Computed values

pristine (100) facet of Cu, ordered monolayer of the phosphonic acid C12H27O3P (R-PO(OH)2 → RPO3* + H2, R = dodecyl), 3.94 molecules per nm², 1 per cell / optB88-vdW on rev-vdW-DF2 geometries (remark: this kind of calculation missed its lab check; such changes were mostly too negative; noisy by about 0.05 eV) / work function difference (coated minus uncoated): 0.00 eV